Simulation summary

orthorhombic Mg2Cd3ZnSe6 (magnesium cadmium zinc selenide) (C222, orthorhombic) by PET-OMAD-S (machine-learned potential) -> incompressibility 51 GPa